First-principles data

Crystal & Space group & Case & Theory & Remark & Result \\
\hline
copper & Fm-3m, no. 225 & Pt-vacancy complex, at the global minimum of its migration energy profile & RPBE & the same calculation in PBEsol missed its lab check & minimum principal component of the elastic dipole tensor (positive = expansive) -0.3 eV; P_2, elastic dipole tensor eigenvalue with P_1 ≤ P_2 ≤ P_3 (positive for expansion) 0.1 eV; largest principal value of the elastic dipole tensor (positive for lattice expansion) 0.3 eV \\
the Σ3 (22-1)/(001)[1-10] asymmetric tilt grain boundary in fcc Al & - & - & PBEsol & the same calculation in r2SCAN missed its lab check & E_GB 0.380 J m-2 \\